DFT results

Within r2SCAN+rVV10, Pca2₁ HfO2 with 6.25% Gd on cation sites, compensated by vacancies on 1.56% of O sites ((111) thin film under +3% biaxial strain, one quasirandom Hf30Gd2O63 supercell) is found to have a d_mean(Gd), bond length of 2.318 angstrom.